Calculated properties

At the r²SCAN molecular dynamics level, the recoil ejection of Ti from the surface of initially clean TiN(100) in which N is replaced by 2 O, 8.4 per square nanometre (0.71 nm² slab at 0 K, Ti launched at 15.6 eV along the outward normal from 0.61 Å below the top atom, 4 bonds to substrate O, single run) shows a titanium height increase Δh at 6.96 fs of 0.54 Å, a titanium height increase Δh at 14.36 fs of 1.07 Å, a titanium height increase Δh at 20.84 fs of 1.52 Å, a titanium height increase Δh at 29.42 fs of 2.05 Å, a titanium height increase Δh at 39.54 fs of 2.58 Å and a titanium height increase Δh at 49.66 fs of 3.03 Å.